{"formula": "Rb3Y2ScSe2S4", "sg": "P-3m1, No. 164", "xc": "Meep, on r2SCAN with the gap of HSE06", "193 nm extinction ratio as a wire-grid polarizer [dB]": 30.0, "WGP transmittance at 193 nm [%]": 31}
{"formula": "iron palladium phosphide (FePdP)", "sg": "P4/nmm, No. 129", "xc": "Meep, on r2SCAN", "193 nm extinction ratio as a wire-grid polarizer [dB]": 25.2, "WGP transmittance at 193 nm [%]": 28}
{"formula": "LiNbO3-type ZnTiO3", "sg": "R3c", "xc": "Meep, on r2SCAN with the gap of HSE06", "193 nm extinction ratio as a wire-grid polarizer [dB]": 40.6, "WGP transmittance at 193 nm [%]": 28}
{"formula": "strontium copper sulfide (SrCu2S2)", "sg": "P-3m1, No. 164", "xc": "Meep, on r2SCAN with the gap of HSE06", "193 nm extinction ratio as a wire-grid polarizer [dB]": 36.9, "WGP transmittance at 193 nm [%]": 28}
{"formula": "Si7Se12S2", "sg": "I-4, No. 82", "case": "gap: HSE06, wavelength: 193, period: 100, width: 30, height: 150", "xc": "Meep, on r2SCAN with the gap of HSE06", "193 nm extinction ratio as a wire-grid polarizer [dB]": 46.5, "WGP transmittance at 193 nm [%]": 27}
{"formula": "Li2In2TeS3", "sg": "C2", "xc": "Meep, on r2SCAN+rVV10 with the gap of HSE06", "193 nm extinction ratio as a wire-grid polarizer [dB]": 31.4, "WGP transmittance at 193 nm [%]": 26}
{"formula": "rhenium boride (ReB3)", "sg": "P6_3/mmc, No. 194", "xc": "Meep, on r2SCAN", "193 nm extinction ratio as a wire-grid polarizer [dB]": 27.7, "WGP transmittance at 193 nm [%]": 29}
{"formula": "Ac2HPO2", "sg": "Imm2, No. 44", "xc": "Meep, on r2SCAN+D4 with the gap of HSE06", "193 nm extinction ratio as a wire-grid polarizer [dB]": 22.9, "WGP transmittance at 193 nm [%]": 28}
{"formula": "bismuth indium nitride (BiInN2)", "sg": "Pnma, No. 62", "xc": "Meep, on r2SCAN+rVV10 with the gap of HSE06", "193 nm extinction ratio as a wire-grid polarizer [dB]": 26.4, "WGP transmittance at 193 nm [%]": 28}
{"formula": "Ba2OSe", "sg": "Pmmn, No. 59", "case": "gap: G0W0, wavelength: 193, period: 100, width: 30, height: 150", "xc": "Meep, on r2SCAN+rVV10 with the gap of G₀W₀@r2SCAN", "193 nm extinction ratio as a wire-grid polarizer [dB]": 33.1, "WGP transmittance at 193 nm [%]": 25}
{"formula": "double perovskite Ba2MgWO6", "case": "gap: HSE06, wavelength: 193, period: 100, width: 30, height: 150", "xc": "Meep, on r2SCAN with the gap of HSE06", "193 nm extinction ratio as a wire-grid polarizer [dB]": 25.0, "WGP transmittance at 193 nm [%]": 28}
{"formula": "Th2PN2H", "sg": "Cmcm, No. 63", "xc": "Meep, on r2SCAN+D4 with the gap of HSE06", "193 nm extinction ratio as a wire-grid polarizer [dB]": 25.6, "WGP transmittance at 193 nm [%]": 28}
{"formula": "SiTeS", "sg": "P3_221, No. 154", "xc": "Meep, on r2SCAN with the gap of HSE06", "193 nm extinction ratio as a wire-grid polarizer [dB]": 36.9, "WGP transmittance at 193 nm [%]": 28}
{"formula": "SrMgZnN2", "sg": "P3m1", "case": "gap: G0W0, wavelength: 193, period: 100, width: 30, height: 150", "xc": "Meep, on r2SCAN with the gap of G₀W₀@r2SCAN", "193 nm extinction ratio as a wire-grid polarizer [dB]": 48.5, "WGP transmittance at 193 nm [%]": 27}
{"formula": "barium iron selenide (BaFe2Se3)", "sg": "Pmc2_1, No. 26", "case": "gap: HSE06, wavelength: 193, period: 100, width: 30, height: 150", "xc": "Meep, on r2SCAN with the gap of HSE06", "193 nm extinction ratio as a wire-grid polarizer [dB]": 34.6, "WGP transmittance at 193 nm [%]": 27}
{"formula": "manganese niobium oxide (MnNbO4)", "sg": "P-1, No. 2", "xc": "Meep, on r2SCAN+U with the gap of HSE06", "193 nm extinction ratio as a wire-grid polarizer [dB]": 35.5, "WGP transmittance at 193 nm [%]": 24}